Computed values

With DFT-HSE06, we obtain for C1 Ga4 O4 in I-4, #82 a theoretical lowest direct bandgap of 3.534 eV.
Calculations on scheelite-type BaMoO4 in I41/a with DFT-HSE06 yield a theoretical lowest direct bandgap of 5.586 eV. When it is measured, the optical gap is 4.47 eV (scheelite, powder, ball-milled 30 min at 850 rpm, crystallite size 27 nm, UV-Vis absorption).
Calculations on rock-salt CdS (ε_biax = +1% in the (001) plane) with GW (G0W0@HSE06) yield a theoretical energy band gap of 1.29 eV. Experiment gives unstrained CdS (phase not stated) a band gap of 2.43 eV (298 K, direct, bulk value).
Calculations on Ag2 Au3 Cu1 in C2/m, #12 with HSE12s+SOC yield a theoretical energy band gap of 0.00 eV.
Calculations on Li2MgGeSe4 in I-4 with DFT-PBEsol yield an elastic-constant Debye temperature T_D of 214.1 K.
With DFT-HSE06, we obtain for Ga1 K1 Te2 in I4/mcm, #140 (remark: without LO-TO splitting) a top zone-centre optical mode of 230 1/cm.
With HISS+SOC, we obtain for La2SnSe4 in C2/m (on the lattice of Y2SnSe4) a theoretical energy band gap of 1.22 eV.
Calculations on Ag1 Se2 Y1 in C2, #5 with vdW-DF-cx yield a cell volume per atom of 24.1 A^3/atom.
Calculations on thortveitite-type Cd2V2O7 with DFT-PBEsol yield a modulus of rigidity (Hill average) of 27.67 GPa, a Hill-averaged Young's modulus of 75.52 GPa, a Voigt-Reuss-Hill Poisson ratio ν_VRH of 0.365, an isotropic aggregate V_P of 5.245 km s⁻¹, a S-wave velocity of the polycrystalline material of 2.420 km s⁻¹ and an elastic-constant Debye temperature T_D of 336.6 K.
With DFT-HSE06, we obtain for Co3 Ge1 Ni1 Si3 in R3, #146 a theoretical energy band gap of 0.00 eV.
With PET-MAD-S 1.6+D3(BJ) (machine-learned potential), we obtain for Al1 As2 B1 in R3m, #160 an average κ_L at 300 K of 83.22 W/m-K, a lattice contribution to the thermal conductivity normal to the c axis at 300 K of 81.56 W/m-K, a phonon thermal conductivity along the c-axis at 300 K of 86.53 W/m-K and a lattice thermal conductivity (κ_xx + κ_yy + κ_zz)/3 at 300 K with one isotope per element of 84.09 W/m-K.
Calculations on Al2 Ru4 Ta1 Ti1 in P4/mmm, #123 with AM05 yield a N(E) within ~0.2 eV of E_F of 0.624 states/eV per atom.
Calculations on CsLi2TeI in I4mm with PET-OMAD-S (machine-learned potential) yield a cell volume per atom of 32.3 A^3/atom.
With DFT-r2SCAN, we obtain for ZrZnIn2 in P4/mmm (at 1.5 GPa) a N(E) within ~0.2 eV of E_F of 0.234 states/eV per atom and a Fermi velocity averaged over the Fermi surface of 9.048 10⁵ m/s.
Calculations on Al3 Cu1 Ni1 Rh1 in Amm2, #38 with SG4 yield a N(E) within ~0.2 eV of E_F of 0.363 states/eV per atom.
With DFT-r2SCAN, we obtain for Y2In3Ga3N8 in P3m1 a harmonic average of the effective mass of holes over crystal directions of 0.468 m0.